First-principles data

clean m-HfO₂(001), O atom (bonded to C, and to 2 Hf of the surface) of intact adsorbed CoCp(CO)2, adsorbate coverage of 0.95 per nm² | r2SCAN ΔSCF on r2SCAN+rVV10 geometries (remark: not checked against measurements; the surface is metastable, as it has a lower form; a bond of the surface opens) | initial-state part of the O 1s shift (relative to O bonded to C in gaseous CoCp(CO)2) -0.01 eV